r2SCAN run on VWMo3 (Cmcm) finished: states at the Fermi level = 0.42 per eV per atom
r2SCAN+rVV10 run on tetragonal Rb2TcI4Br2 (I4/mmm, tetragonal) finished: hole mass (in the ab plane) = 0.55 m_e, hole mass (along c) = 27 m_e
r2SCAN run on PtTl2 (I4/mcm) finished: field gradient Vzz (Tl) = -29.4 ×10²¹ V/m², field gradient's asymmetry (Tl) = 0.33
r2SCAN run on cubic scandium gallium nitride (Sc3GaN) (Pm-3m, cubic) finished: reflectance (450 nm) = 56 %, reflectance (550 nm) = 45 %, reflectance (633 nm) = 57 %, reflectance (650 nm) = 57 %
r2SCAN+rVV10 run on monoclinic cesium lanthanum chloride (Cs3LaCl6) (C2/c, monoclinic) finished: electron density of states mass = 20 m_e, effective density of conduction states at 300 K = 2.3e+21 per cm³, distance to the next conduction band = 0.00 eV, hole mass = 11 m_e, hole density of states mass = 8.9 m_e, effective density of valence states at 300 K = 6.7e+20 per cm³
r2SCAN run on tetragonal calcium iridium platinum germanide (Ca2Ir3PtGe4) (P-4m2, tetragonal) finished: bulk modulus = 144 GPa
r2SCAN run on tetragonal Mn-Cu-Au compound Mn2CuAu9 (P4/mmm, tetragonal) finished: computed band gap with spin-orbit coupling = 0.00 eV
r2SCAN run on Ca2MgAu2 (C2/m) finished: absorption of a small sphere in water (400 to 700 nm) = 40 μm²/μm³, absorption of a small sphere in water (700 to 1350 nm) = 4.2 μm²/μm³
r2SCAN run on triclinic BiCuO(AsO4) (P-1, triclinic) finished: shear modulus = 27.6 GPa, Young's modulus = 69.2 GPa, Poisson ratio = 0.25, density = 6.45 g/cm³, hydrostatic bulk modulus = 40.5 GPa, universal anisotropy index = 5.4
r2SCAN+rVV10 run on rhombohedral sodium yttrium indium selenide (Na4Y3InSe8) (R-3m, rhombohedral) finished: volume = 24.8 Å³ per atom
r2SCAN run on cubic Mg-Ti-Ni-Zn compound MgTiNiZn (F-43m, cubic) finished: nearest neighbours (Mg–Zn) = 2.66 Å, nearest neighbours (Ti–Ni) = 2.66 Å
r2SCAN run on orthorhombic potassium palladium uranium sulfide (K2Pd3US6) (Fmmm, orthorhombic) finished: mean Bader charge (K) = 0.86 e, mean Bader charge (Pd) = 0.28 e, mean Bader charge (U) = 2.08 e, mean Bader charge (S) = -0.77 e